| compound | space group | system | theory | electron affinity [eV] |
|---|---|---|---|---|
| angelellite (Fe₄O₃(AsO₄)₂) | P-1 | (1 0 -2) face, terminated by O over O, from the bulk band edges | HSE06 | 4.75 |
| cotunnite (PbCl₂) | - | (1 0 1) face, terminated by Cl over Pb, from the bulk band edges | r²SCAN+rVV10 | 3.06 |
| Cu₂Ga₂Te₃S | C2 | (1 1 -1) face, terminated by GaTe over Te, from the bulk band edges | r²SCAN+rVV10 | 4.10 |
| SrCd₂As₂ | P-3m1 | (10-12) face, terminated by As over Cd, from the bulk band edges | HSE06 | 3.57 |
| BaZnS₂ | Pnma | (1 0 1) face, terminated by Ba over Zn, from the bulk band edges | r²SCAN+rVV10 | 2.70 |
| CuGaGeTe₄ | I-4 | (1 0 0) face, terminated by 2 Te over CuGaGe, from the bulk band edges | r²SCAN+rVV10 | 4.19 |
| Cu₂AlBS₄ | I-4 | (1 0 1) face, terminated by S over B, S and Al, from the bulk band edges | HSE06 | 3.37 |
| CaAl₄O₇ | C2/c | (1 1 0) face, terminated by half a layer of O over Al and CaO₂, from the bulk band edges | r2SCAN | 1.61 |
| AlTa2O6 | P42/mnm | (100) surface, ending in O over 2 O, from the bulk band edges | r2SCAN | 4.00 |
| Mg3NF3 | Pm-3m | (210) surface, ending in Mg2NF over MgF2, from the bulk band edges | HSE06 | 0.40 |
| Ca₂Zr₇O₁₆ | R-3 | (0001) face, terminated by 3 O over 3 Zr, from the bulk band edges | r2SCAN | 2.15 |
| HfTi₂Ni₄Sb₄ | I-42m | (1 0 1) face, terminated by Sb over Ni, from the bulk band edges | HSE06 | 4.12 |